DFT results

Compound & Space group & System & Functional & Remark & Top optical phonon [cm⁻¹] \\
\hline
HfNbC$_2$ & R3m & - & DFT (r2SCAN) & without LO-TO splitting & 690 \\
ordered Na$_{0.5}$Li$_{0.5}$Se & P-6m2 & - & DFT (LDA) & without LO-TO splitting & 246 \\
ordered In$_{0.25}$Ga$_{0.75}$Sb$_{0.5}$As$_{0.5}$ & Amm2 & - & HISS & without LO-TO splitting & 246 \\
C3BrN & P21/m & at 3 GPa & PET-MAD-S 1.6+D3(BJ) (machine-learned potential) & without LO-TO splitting & 2319 \\
CsMg$_4$P$_2$As & P4/mmm & - & PET-MAD-S 1.6 (machine-learned potential) & without LO-TO splitting & 354 \\
Au$_3$TaS$_3$Te & R3m & - & DFT (r2SCAN) & without LO-TO splitting & 387 \\
CdHg$_2$SeTe$_2$ & P3m1 & - & Stillinger-Weber (force field) & without LO-TO splitting & 204 \\
YLuV2Se8 & I-4 & - & DFT-PBEsol & without LO-TO splitting & 341 \\
MgRuCuSi & F-43m & - & SevenNet-0 (machine-learned potential) & without LO-TO splitting & 312 \\
Mg$_4$PtCu & I422 & - & DFT (LDA) & without LO-TO splitting & 303 \\
BeCdPb$_2$Bi$_4$ & I-4 & - & DFT-PBEsol & without LO-TO splitting & 430 \\
Ba2Ga2TaNbO10 & P-1 & +2.4% biaxial strain in the (001) plane, other dimensions held & DFT (r2SCAN) & without LO-TO splitting & 860 \\